{"compound": "a free-standing (011) film of 8 cation layers cut from polar orthorhombic (Pca21) Hf0.5Zr0.5O2", "system": "polar axis c, Hf and Zr in alternate planes, 1×2 cell, with 1 × (OH⁻ added on the positive face and H⁺ added on the negative face) per 75 Å² cell", "method": "r²SCAN+rVV10", "remark": "not checked against measurements", "mean bond length of OH bound to 1 cation (at the polarization's positive face) [Å]": 1.94, "mean Bader charge of OH bound to 1 cation (at the polarization's positive face) [e]": -0.64}